Calculated properties

- Sc6RhN4 [I4/mmm]: r2SCAN meta-GGA heat of formation -1.8 eV/atom